Calculated properties

sodium octafluorotantalate (#15), +2% (100) biaxial strain by PET-OMat-S+D3(BJ) (machine-learned potential) => E_strain 2.143 meV/atom, mean in-plane stress σ_∥ (positive = tensile) 1.361 GPa